Crystal, Symmetry, Case, Method, Result
intermetallic Ta₆W₅Nb, Immm, -0.5% biaxial strain in the (001) plane, r2SCAN, average volume per atom 16.9 A^3/atom
intermetallic Ta₅Mn₄Ni, P4/mmm, -, GAM, calculated Eg 0.00 eV